Calculations on the (010) surface of PNF2 in Cmc21 (ending in 2 F over P, from the bulk band edges) with HSE06 yield an ionisation energy of 8.73 eV.
Calculations on As on Te's site in InSiTe3 in C2/m (site 8j at 0.24 0.17 0.74) with r²SCAN+rVV10 with HSE06 band edges yield a charge-state transition level (-/+) referenced to the VBM of 0.19 eV and a charge-state transition level (-/+) under the CBM of 0.90 eV.
Calculations on a native P interstitial in chalcopyrite zinc germanium phosphide in I-42d, #122 with r²SCAN with HSE06 band edges yield a full width at half maximum of the emission band at 300 K for hole capture at charge -1 of 0.25 eV.
With r²SCAN+rVV10, we obtain for Ba3NbP3O in Pnma, #62 a mean atomic volume of 30.0 Å^3/atom.
Calculations on the (112) surface of SrNiIn4 in Cmcm (ending in In over Ni) with r2SCAN yield a surface formation energy of 0.76 J/m^2.
With r²SCAN with HSE06 band edges, we obtain for V on Ga's site in InGa7N8 in Cm (site 4b at 0.25 0.25 0.5) (remark: further charges may be stable) a number of unpaired spins in charge state +2 of 0.00, a number of unpaired spins in charge state +1 of 1 and a number of unpaired spins in charge state 0 of 2.
With r2SCAN, we obtain for lanthanum copper oxysulfide(102) surface in P4/nmm, #129 (terminated by CuO over LaS, from the bulk band edges) an ionisation energy of 3.87 eV.
Calculations on the (001) surface of LaPd2Si2 in I4/mmm (ending in half a plane of La over Si) with r2SCAN yield an isotropic surface stress f (tensile positive) of 1.1 N/m.
Calculations on a Sm atom occupying a Tb lattice site in LiTbSe2 in R-3m, #166 (in the growth that favours it most) with r²SCAN with HSE06 band edges yield a formation energy at the VBM for charge state 0 of 0.04 eV.
With r²SCAN+rVV10 with HSE06 band edges, we obtain for a S-site vacancy in WMoSeS3 in P3m1, #156 (site 1b at 1/3 2/3 0.43, in the growth that favours it most) a formation energy at the VBM for charge state 0 of 1.90 eV, a formation energy at the VBM for charge state -1 of 2.70 eV and a formation energy at the VBM for charge state -2 of 3.79 eV.
Calculations on a neutral C-site vacancy in Nb7B4C4 in Immm, #71 (site 4j at 0.5 0 0.28, C-rich) with r2SCAN yield a formation energy of 1.22 eV.
Calculations on hexagonal InGaO3(0001) surface in P63/mmc, #194 (terminated by half a layer of GaO over O, from the bulk band edges) with HSE06 yield an electron affinity (EA) of 4.72 eV.